Relaxed structures from a DFT study of one Nb atom on free-standing monolayer 1T-PtSe2 with one Pt vacancy

They can include metastable forms and reference structures, such as a clean host or a free molecule. Learned potentials proposed many of the starting structures, and made any amorphous part.

A slab (NbPt15Se32, net moment 3 μB), relaxed in r2SCAN+rVV10:
48
Lattice="14.737 0 0 -7.3685 12.7626 0 0 0 17" pbc="T T F"
Se 12.855 0.803 6.425
Se 1.924 1.14 6.685
Se -3.719 10.606 6.741
Se 3.746 10.552 6.724
Se 5.52 1.032 6.782
Se 9.254 1.042 6.778
Se 3.643 4.176 6.82
Se 7.393 4.178 6.816
Se 1.804 7.345 6.797
Se 5.521 7.359 6.788
Se 9.209 7.387 6.797
Se -0.005 10.61 6.762
Se -0.088 4.224 6.939
Se 11.116 4.228 6.904
Se -1.848 7.417 6.853
Se 7.415 12.348 7.59
Pt 12.904 2.885 7.997
Pt 1.868 9.531 8.049
Pt 3.763 12.66 8.008
Pt 5.518 3.141 8.127
Pt 3.658 6.314 8.132
Pt 7.366 6.32 8.123
Pt 5.534 9.455 8.069
Pt 9.218 9.51 8.106
Pt -1.863 9.569 8.113
Pt -3.708 12.738 8.074
Pt 0.02 12.731 8.096
Pt 1.798 3.163 8.187
Pt 9.225 3.159 8.161
Pt -0.02 6.387 8.224
Pt 11.045 6.389 8.2
Se 5.551 11.556 9.327
Se 7.364 2.076 9.447
Se 7.362 8.477 9.384
Se -5.493 11.589 9.398
Se -1.87 11.699 9.41
Se 1.914 11.655 9.375
Se 11.028 2.028 9.545
Se 3.673 2.072 9.453
Se 1.818 5.273 9.512
Se 5.516 5.274 9.452
Se 9.208 5.281 9.49
Se 3.553 8.401 9.487
Se -3.695 8.556 9.469
Se 0.04 8.581 9.458
Se -0.056 2.119 9.612
Se -1.85 5.855 9.891
Nb -1.869 3.488 10.575

A slab (NbPt15Se32, net moment 1 μB), relaxed in r2SCAN+rVV10:
48
Lattice="14.737 0 0 -7.3685 12.7626 0 0 0 17" pbc="T T F"
Se 5.496 1.025 7.02
Se 9.248 1.025 7.02
Se 1.872 1.051 7.034
Se 12.872 1.051 7.035
Se 3.688 4.168 6.987
Se 7.372 4.214 7.025
Se 11.056 4.168 6.988
Se -1.827 7.4 7.011
Se 1.834 7.401 7.011
Se 5.569 7.434 6.999
Se 9.176 7.432 6.998
Se -3.723 10.603 7.03
Se 0.004 10.614 6.982
Se 3.73 10.604 7.031
Se 0.004 4.224 7.063
Nb 7.372 10.432 7.2
Pt 3.671 6.325 8.318
Pt 11.074 6.325 8.319
Pt -1.833 9.532 8.328
Pt 1.841 9.532 8.328
Pt 0.004 12.724 8.333
Pt 5.526 3.144 8.351
Pt 9.218 3.144 8.351
Pt -1.832 3.189 8.406
Pt 1.839 3.189 8.405
Pt 7.372 6.332 8.355
Pt 0.004 6.356 8.372
Pt -5.481 9.503 8.422
Pt 5.488 9.504 8.423
Pt -3.68 12.725 8.382
Pt 3.687 12.725 8.383
Se 7.371 12.661 8.42
Se 3.691 2.094 9.701
Se 7.372 2.08 9.677
Se 11.053 2.094 9.701
Se -1.856 5.303 9.675
Se 1.864 5.303 9.674
Se 5.519 5.277 9.66
Se 9.226 5.277 9.66
Se 0.004 8.503 9.655
Se 7.373 8.453 9.718
Se -1.839 11.657 9.66
Se 1.845 11.657 9.661
Se -3.499 8.358 9.776
Se 3.506 8.357 9.776
Se -5.327 11.537 9.861
Se 5.334 11.537 9.862
Se 0.004 2.641 10.018

A slab (NbPt15Se32, net moment 1 μB), relaxed in r2SCAN+rVV10:
48
Lattice="14.737 0 0 -7.3685 12.7626 0 0 0 17" pbc="T T F"
Se 3.923 4.363 6.511
Se 5.514 1.018 6.705
Se 9.228 1.004 6.731
Se 1.911 1.164 6.681
Se 7.399 4.225 6.657
Se 1.822 7.372 6.733
Se 9.247 7.436 6.719
Se 5.583 7.456 6.682
Se -3.724 10.598 6.727
Se 0.002 10.586 6.722
Se 3.717 10.586 6.718
Se 12.799 1.149 6.758
Se 11.127 4.183 6.773
Se -1.803 7.372 6.768
Se -0.038 4.132 6.925
Se 7.342 12.526 7.763
Pt 9.203 3.149 8.027
Pt 1.993 3.228 7.959
Pt 5.576 3.185 7.987
Pt 3.761 6.368 7.984
Pt 7.405 6.355 8
Pt -1.857 9.53 8.043
Pt 1.852 9.515 8.046
Pt -3.718 12.72 8.033
Pt -0.008 12.713 8.045
Pt -0.017 6.328 8.136
Pt 11.073 6.341 8.072
Pt 5.5 9.487 8.09
Pt 9.224 9.501 8.075
Pt 3.688 12.709 8.07
Pt 12.832 3.139 8.274
Se 5.567 5.293 9.318
Se 7.38 8.472 9.34
Se 3.73 2.087 9.397
Se 7.366 2.089 9.354
Se 9.208 5.28 9.355
Se 3.644 8.425 9.385
Se -0.006 8.488 9.401
Se -5.49 11.586 9.383
Se 1.852 11.637 9.37
Se 5.52 11.57 9.358
Se -1.885 11.655 9.352
Se 10.913 2.043 9.461
Se -1.862 5.311 9.498
Se 1.87 5.299 9.48
Se -3.577 8.42 9.452
Se -0.656 2.067 10.218
Nb 1.516 2.973 10.489

A slab (NbPt15Se32, net moment 3 μB), relaxed in r2SCAN+rVV10:
48
Lattice="14.737 0 0 -7.3685 12.7626 0 0 0 17" pbc="T T F"
Pt 1.821 3.519 6.694
Se -0.37 4.448 6.805
Se 12.658 1.239 6.904
Se 4.072 4.357 6.92
Se 1.84 0.969 7.146
Se 1.832 7.369 7.145
Se 9.238 1.015 7.211
Se 7.366 4.223 7.24
Se 11.017 4.269 7.16
Se 5.532 7.405 7.217
Se -1.893 7.507 7.21
Se 3.696 10.524 7.175
Se -0.035 10.617 7.241
Se 5.512 1.024 7.297
Se 9.128 7.581 7.279
Se -3.789 10.733 7.402
Se 7.237 10.984 7.704
Pt 12.858 3.19 8.41
Pt -0.037 6.338 8.442
Pt 3.79 12.714 8.411
Pt 9.235 3.158 8.524
Pt 3.68 6.294 8.47
Pt 11.013 6.412 8.518
Pt 1.827 9.507 8.501
Pt 5.57 3.166 8.573
Pt 7.361 6.365 8.572
Pt 5.457 9.453 8.602
Pt -1.884 9.587 8.595
Pt 0.04 12.726 8.574
Pt 3.656 0.047 8.729
Pt 9.135 9.665 8.768
Nb 1.828 2.586 9.027
Se 5.849 11.745 9.543
Se 11.106 2.048 9.787
Se 1.806 5.205 9.752
Se -1.862 5.297 9.785
Se 0.001 8.437 9.839
Se 1.954 11.637 9.829
Se 7.433 2.086 9.905
Se 5.511 5.293 9.867
Se 9.224 5.29 9.858
Se 3.585 8.37 9.862
Se -3.718 8.496 9.912
Se 7.298 8.441 9.975
Se -1.797 11.692 9.965
Se -0.247 2.196 10.121
Se 3.938 2.091 10.236
Se -5.212 11.593 10.306

A slab (NbPt15Se32, net moment 3 μB), relaxed in r2SCAN+rVV10:
48
Lattice="14.737 0 0 -7.3685 12.7626 0 0 0 17" pbc="T T F"
Se 7.37 10.44 6.925
Se 5.541 1.089 7.246
Se 9.2 1.089 7.246
Se 1.854 1.033 7.254
Se 12.888 1.031 7.256
Se 0.003 4.229 7.266
Se 3.677 4.262 7.269
Se 7.371 4.268 7.253
Se 11.065 4.262 7.27
Se -1.838 7.444 7.258
Se 1.842 7.443 7.258
Se 5.52 7.487 7.26
Se 9.221 7.486 7.261
Se 0.001 10.632 7.269
Se -3.671 10.658 7.251
Se 3.676 10.658 7.251
Pt 3.71 0.009 8.6
Pt 7.371 0.011 8.578
Pt 11.031 0.008 8.601
Pt 1.832 3.153 8.588
Pt 5.528 3.203 8.586
Pt 9.214 3.203 8.587
Pt 12.91 3.153 8.587
Pt -3.684 6.395 8.588
Pt 0.002 6.368 8.58
Pt 3.688 6.395 8.587
Pt 7.371 6.409 8.575
Pt -5.549 9.627 8.56
Pt -1.841 9.577 8.587
Pt 1.845 9.577 8.586
Pt 5.553 9.626 8.56
Nb 7.37 12.281 8.601
Se 0.003 2.036 9.884
Se 3.693 2.134 9.914
Se 7.371 2.135 9.907
Se 11.049 2.134 9.915
Se -1.841 5.306 9.906
Se 1.845 5.307 9.907
Se 5.539 5.336 9.904
Se 9.203 5.336 9.905
Se 0.002 8.502 9.911
Se 7.371 8.548 9.908
Se -3.725 8.551 9.885
Se 3.728 8.551 9.885
Se -1.823 11.707 9.916
Se 1.827 11.706 9.916
Se -5.399 11.672 10.075
Se 5.405 11.672 10.075

A slab (NbPt15Se32, net moment 3 μB), relaxed in r2SCAN+rVV10:
48
Lattice="14.737 0 0 -7.3685 12.7626 0 0 0 17" pbc="T T F"
Se 7.36 4.133 6.649
Se 11.035 4.12 6.626
Se 3.679 4.151 6.629
Se -1.869 7.409 6.583
Se 1.836 7.404 6.577
Se 5.569 7.382 6.582
Se 9.138 7.419 6.616
Se -0.023 10.589 6.618
Se 5.403 0.957 6.725
Se 9.24 0.973 6.698
Se -0.02 4.212 6.663
Se -3.805 10.578 6.694
Se 3.765 10.605 6.651
Se 1.696 0.963 6.828
Se 13.107 0.873 6.97
Pt 3.69 6.343 7.901
Pt 11.02 6.318 7.891
Pt -0.02 6.371 7.93
Pt -1.889 9.523 7.934
Pt 1.861 9.526 7.916
Pt 5.495 3.1 7.996
Pt 9.206 3.097 8.004
Pt 7.352 6.284 7.954
Pt 5.564 9.474 7.995
Pt -0.031 12.689 7.979
Pt 1.814 3.211 8.051
Pt 12.912 3.156 8.062
Pt 9.136 9.481 8.06
Pt -3.779 12.666 8.099
Pt 3.715 12.674 8.069
Nb 7.654 12.048 8.177
Se -1.9 5.34 9.245
Se 3.646 8.425 9.243
Se 7.348 2.047 9.326
Se 5.498 5.25 9.267
Se 9.212 5.253 9.272
Se 1.858 5.373 9.263
Se -3.593 8.344 9.309
Se 7.331 8.38 9.308
Se -0.008 8.479 9.254
Se -1.867 11.621 9.307
Se 1.811 11.616 9.29
Se 3.628 2.084 9.381
Se 11.06 2.067 9.373
Se 5.438 11.454 9.416
Se 0.003 2.833 9.702
Se -5.269 11.281 9.701
Se 0.271 0.674 10.423

A slab (NbPt15Se32, net moment 3 μB), relaxed in r2SCAN+rVV10:
48
Lattice="14.737 0 0 -7.3685 12.7626 0 0 0 17" pbc="T T F"
Se 3.701 4.119 6.624
Se 7.376 4.132 6.648
Se 11.057 4.151 6.63
Se -1.837 7.403 6.576
Se 1.868 7.409 6.58
Se 5.598 7.42 6.615
Se 9.166 7.379 6.58
Se -3.766 10.603 6.649
Se 0.023 10.588 6.616
Se 5.495 0.971 6.697
Se 9.332 0.957 6.724
Se 0.016 4.212 6.662
Se 3.805 10.578 6.693
Se 13.039 0.963 6.83
Se 1.628 0.873 6.968
Pt 3.716 6.318 7.888
Pt 11.046 6.342 7.901
Pt 0.019 6.371 7.928
Pt -1.862 9.525 7.915
Pt 1.889 9.522 7.932
Pt 5.529 3.096 8.001
Pt 9.239 3.1 7.995
Pt 7.383 6.283 7.953
Pt 9.173 9.469 7.992
Pt 0.029 12.688 7.978
Pt -1.818 3.21 8.052
Pt 1.822 3.156 8.058
Pt 5.601 9.482 8.059
Pt -3.717 12.673 8.067
Pt 3.776 12.666 8.098
Nb 7.08 12.049 8.177
Se 1.899 5.339 9.242
Se -3.646 8.424 9.242
Se 7.386 2.046 9.325
Se 9.237 5.25 9.266
Se 5.522 5.251 9.27
Se -1.858 5.376 9.264
Se 3.592 8.343 9.307
Se 7.406 8.378 9.306
Se 0.007 8.479 9.252
Se -1.813 11.615 9.289
Se 1.865 11.62 9.306
Se 3.674 2.066 9.37
Se 11.104 2.084 9.381
Se -5.438 11.448 9.414
Se -0.005 2.832 9.7
Se 5.268 11.282 9.7
Se -0.25 0.674 10.424

A slab (NbPt15Se32, net moment 3 μB), relaxed in r2SCAN+rVV10:
48
Lattice="14.737 0 0 -7.3685 12.7626 0 0 0 17" pbc="T T F"
Se 12.718 1.16 6.925
Se 3.707 4.25 7.247
Se 5.536 7.419 7.248
Se 5.523 1.048 7.271
Se 9.236 1.033 7.261
Se 1.814 1.083 7.256
Se 0.019 4.249 7.253
Se 7.375 4.245 7.254
Se 11.087 4.238 7.261
Se -1.847 7.445 7.26
Se 1.834 7.444 7.271
Se 9.217 7.446 7.271
Se -3.711 10.644 7.268
Se -0.008 10.631 7.26
Se 3.693 10.612 7.252
Se 7.332 10.641 7.256
Pt 3.641 0.005 8.588
Nb 14.313 0.238 8.599
Pt -1.813 3.139 8.561
Pt 1.856 3.203 8.602
Pt 5.531 3.18 8.588
Pt 9.229 3.174 8.575
Pt -3.678 6.37 8.589
Pt -0.001 6.375 8.588
Pt 3.688 6.373 8.58
Pt 7.374 6.373 8.588
Pt 5.517 9.545 8.602
Pt -1.858 9.575 8.582
Pt 1.842 9.567 8.588
Pt 9.179 9.598 8.589
Pt 0.008 12.754 8.589
Pt 3.739 12.754 8.56
Se 3.688 2.125 9.916
Se 7.384 2.124 9.905
Se 11.08 2.104 9.908
Se -1.832 5.256 9.887
Se 1.851 5.325 9.917
Se 5.528 5.311 9.908
Se 9.216 5.297 9.906
Se -3.699 8.51 9.908
Se -0.01 8.508 9.913
Se 3.678 8.488 9.917
Se 7.366 8.497 9.916
Se -5.61 11.741 9.886
Se -1.856 11.703 9.908
Se 1.896 11.712 9.886
Se 0.032 2.243 10.074
Se 5.436 11.603 10.075

A slab (NbPt15Se32, net moment 3 μB), relaxed in r2SCAN+rVV10:
48
Lattice="14.737 0 0 -7.3685 12.7626 0 0 0 17" pbc="T T F"
Se 1.781 0.488 6.679
Pt 2.235 2.794 6.774
Se 3.929 4.475 6.934
Se 5.446 1.043 7.149
Se 9.208 1.041 7.237
Se 12.779 1.091 7.181
Se -0.021 4.247 7.155
Se 7.396 4.203 7.216
Se 9.264 7.38 7.24
Se 5.566 7.482 7.223
Se -3.697 10.496 7.205
Se -0.013 10.605 7.235
Se 3.691 10.635 7.227
Se 11.141 4.155 7.305
Se -1.763 7.358 7.308
Se 1.837 7.448 7.264
Se 7.22 12.272 8.166
Pt -3.796 12.697 8.405
Pt 5.471 3.189 8.465
Pt 7.386 6.345 8.536
Pt 3.722 6.419 8.539
Pt -0.06 12.752 8.52
Pt 9.217 3.156 8.574
Pt -3.636 6.313 8.602
Pt -1.846 9.525 8.569
Pt 9.229 9.461 8.558
Pt 1.847 9.572 8.578
Pt 5.515 9.556 8.588
Pt 3.66 12.744 8.576
Pt -1.771 3.13 8.66
Pt 0.051 6.345 8.663
Nb 1.379 3.516 9.079
Se 3.561 2.113 9.756
Se 7.287 2.112 9.836
Se 5.526 5.288 9.834
Se 7.375 8.485 9.844
Se -5.535 11.568 9.793
Se -1.958 11.721 9.815
Se 11.045 2.087 9.942
Se 9.213 5.289 9.886
Se 0.009 8.535 9.947
Se 3.691 8.547 9.917
Se 1.798 11.706 9.884
Se -1.798 5.26 9.977
Se -3.543 8.386 9.983
Se 5.409 11.587 9.954
Se 1.954 5.625 10.236
Se -0.077 2.111 10.321

A slab (NbPt15Se32, net moment 3 μB), relaxed in r2SCAN+rVV10:
48
Lattice="14.737 0 0 -7.3685 12.7626 0 0 0 17" pbc="T T F"
Se 2.038 1.218 6.925
Se 11.049 4.309 7.249
Se 9.22 7.478 7.249
Se 5.52 1.092 7.262
Se 9.233 1.107 7.272
Se 12.941 1.144 7.256
Se 0 4.308 7.254
Se 3.669 4.297 7.263
Se 7.381 4.304 7.256
Se -1.814 7.503 7.272
Se 1.866 7.504 7.262
Se 5.538 7.505 7.272
Se -3.674 10.671 7.254
Se 0.027 10.69 7.261
Se 3.729 10.704 7.268
Se 7.425 10.699 7.255
Pt 3.649 0.051 8.561
Pt 7.38 0.051 8.59
Pt 11.115 0.064 8.589
Nb 0.442 0.296 8.597
Pt 1.832 3.197 8.561
Pt 5.527 3.233 8.577
Pt 9.225 3.24 8.589
Pt -1.837 3.263 8.603
Pt -3.669 6.432 8.582
Pt 0.02 6.434 8.59
Pt 3.697 6.429 8.59
Pt 7.382 6.433 8.589
Pt -5.498 9.604 8.603
Pt -1.823 9.626 8.589
Pt 1.878 9.635 8.584
Pt 5.576 9.658 8.588
Se 3.675 2.164 9.909
Se 7.372 2.183 9.907
Se 11.068 2.184 9.917
Se 1.851 5.315 9.888
Se -1.833 5.384 9.919
Se 5.54 5.356 9.907
Se 9.228 5.371 9.91
Se -3.658 8.547 9.919
Se 0.029 8.568 9.915
Se 3.719 8.569 9.909
Se 7.389 8.557 9.916
Se -1.876 11.771 9.888
Se 1.876 11.762 9.909
Se 5.63 11.801 9.885
Se -0.014 2.302 10.075
Se -5.418 11.663 10.075

A slab (Pt15Se32), relaxed in r2SCAN+rVV10:
47
Lattice="14.737 0 0 -7.3685 12.7626 0 0 0 17" pbc="T T F"
Se -3.649 10.579 6.416
Se 5.597 1.027 6.532
Se -1.818 7.346 6.538
Se 9.193 7.387 6.536
Se 0.064 10.569 6.528
Se 9.288 1.002 6.598
Se 12.772 1.128 6.622
Se 7.344 4.207 6.585
Se 11.088 4.181 6.628
Se 1.864 7.35 6.567
Se 5.526 7.436 6.647
Se 3.792 10.599 6.632
Se -0.004 4.095 6.701
Se 3.611 4.092 6.661
Se 1.537 0.681 6.942
Pt 9.186 9.572 7.731
Pt -1.831 9.507 7.795
Pt -3.58 12.679 7.809
Pt 5.534 3.111 7.927
Pt 9.208 3.14 7.905
Pt 0.012 6.302 7.91
Pt 3.683 6.284 7.92
Pt 7.381 6.338 7.913
Pt 11.044 6.355 7.882
Pt 1.893 9.502 7.879
Pt 0.037 12.696 7.868
Pt 5.61 9.523 7.998
Pt 3.696 12.717 7.997
Pt 1.788 2.981 8.077
Pt 12.853 3.162 8.056
Se -5.719 11.806 8.719
Se 7.382 2.051 9.218
Se 1.846 5.22 9.246
Se 9.215 5.281 9.221
Se 0.009 8.447 9.186
Se -3.655 8.517 9.152
Se 7.479 8.517 9.175
Se -1.805 11.595 9.159
Se 1.825 11.6 9.246
Se 3.745 1.96 9.269
Se 10.994 2.084 9.314
Se 5.539 5.251 9.255
Se -1.868 5.369 9.289
Se 3.622 8.386 9.268
Se 5.241 11.503 9.473
Se -0.124 2.427 9.631
Se 13.986 0.348 10.584
